First-principles data

gaseous BeF2, name: beryllium difluoride
functional: ωB97X-D3(BJ)
Be partial atomic charge (Hirshfeld): 0.58 e
per-atom F Hirshfeld charge: -0.29 e